{"formula": "TaZrN", "sg": "P4/nmm", "xc": "PBEsol", "cell volume per atom [Å3/atom]": 14.5}
{"formula": "TiRuO4", "sg": "P-421m", "xc": "SevenNet-0 (machine-learned potential)", "second-order elastic constant C44 [GPa]": 70.16}
{"formula": "Ba2CuTe3", "sg": "P-6", "xc": "PBEsol", "cell volume per atom [Å3/atom]": 47.1}
{"formula": "Fe3PtNi2", "sg": "C2/m", "case": "+3% biaxial strain in the (001) plane", "xc": "PET-OMat-S (machine-learned potential)", "cell volume per atom [Å3/atom]": 12.5}